monoclinic HfO₂, (Zr_Hf–In_Hf) defect complex, charge -1 / r2SCAN meta-GGA (remark: such values missed their lab check, which had only other elements) / initial-state shift in Hf 4f core-electron binding energy (ΔCEBE) from its perfect-crystal value, for a single atom 2.7 Å from the defect center: -0.29 eV / initial-state shift in Hf 4f core-electron binding energy (ΔCEBE) from its perfect-crystal value, for a single atom 3.1 Å from the defect center: -0.29 eV / initial-state shift in Hf 4f core-electron binding energy (ΔCEBE) from its perfect-crystal value, for a single atom 4.1 Å from the defect center: -0.29 eV